compound	space group	case	functional	remark	classical capture barrier from the configuration-coordinate curves (electron capture at charge +1) [eV]	Marcus capture barrier (electron capture at charge +1) [eV]
rutile TiO2	P42/mnm	Rh on Ti's site, net spin 2 μB at charge +1 and 1 μB at charge 0, in a metastable form at charge +1 and 0	DFT (r2SCAN)	depends on the cell's size; such barriers missed their lab check, and real ones can be far lower	0.66	0.68